DFT results

Q: What does MACE-MPA-0 (machine-learned potential) give for CdZnTe2 [P-4m2] (-0.5% uniaxial strain along [100])?
A: The strain energy Es is 0.114 meV/atom and the uniaxial normal stress (compression negative) is -0.219 GPa.

Task: estimate the EAM (force field) result for Fe2PtNi [Cmmm] (-2% biaxial strain in the (010) plane).
Answer: strain energy Es 3.780 meV/atom and average in-plane normal stress (+ tensile, − compressive) -2.738 GPa

Task: estimate the PBE result for Li2PbNAs [P4/mmm, tetragonal] ((001) biaxial strain, ε = -1%).
Answer: out-of-plane strain normal to (001) 0.489 %

Task: estimate the RPBE result for a freestanding sheet of yttrium oxide chloride (YOCl) (fixed BiOCl cell).
Answer: ionization energy 7.66 eV

Q: What does PBE give for Ga2PAs [Pm] (+1.2% biaxial strain in the (010) plane)?
A: The harmonic average of the effective mass of holes over crystal directions is 0.093 m_e, the strain energy Es is 3.027 meV/atom and the average in-plane normal stress (+ tensile, − compressive) is 1.784 GPa.

Q: What does PBEsol give for Tl2BiSbS4 [C2/m] (+1.5% shear strain between [100] and [010])?
A: The average nearest-neighbor distance is 2.848 Å, the shortest bond length from S to its first coordination sphere is 2.760 Å and the longest S–X distance (X = first-shell neighbor) is 3.152 Å.

Q: What does HSE06@PBE give for rutile GeO2 [P42/mnm] (+1.6% uniaxial strain along [100])?
A: The computed direct band gap is 3.390 eV.
As measured, unstrained GeO2 (rutile, P42/mnm) has a band gap of 4.68 eV.

Task: estimate the HSE06@PBE result for Cd4Se2STe [Pmm2].
Answer: computed Eg 1.09 eV